Calculated properties

With HSE06 ΔSCF on r2SCAN+rVV10 geometries, we obtain for a Te atom (in C3H9ClSbSiTe; bonded to Si and Sb) of the adsorbed product of the step O-SbCl2* + Te(SiMe3)2 → O-SbCl(Te(SiMe3))* + SiMe3Cl (earlier: SbCl3 binds at O-H and loses Cl as HCl) on α-cristobalite SiO2 (101) with silanol number αOH = 4.9 nm⁻² (single silanols) (adsorbed at a surface density of 0.61 × 10¹⁴ per cm²) (remark: its lab check passed, but had no case like this; its calibration, in a metal, may not carry over; the product may have lower forms; less sure, as electrons probably drifted into a level that the hole pulls down) a Te 3d5/2 core-level binding energy (CLBE, from the surface's pre-adsorption vacuum level, aligned to one measured peak) of 578.51 eV.